Simulation summary

Ti3O4 (Fmm2) by r²SCAN+U → elastic modulus c44 63.7 GPa, elastic modulus c55 180 GPa, elastic modulus c66 89.0 GPa
LaTa3O9 (Pnma) by r2SCAN meta-GGA → elastic modulus c44 74.0 GPa, elastic modulus c55 109 GPa, elastic modulus c66 99.8 GPa